Calculated properties

Formula & Symmetry & Method & Cell volume per atom [Å^3/atom] \\
\hline
Ni3Zn & Pm-3m & GGA-PBEsol & 10.9 \\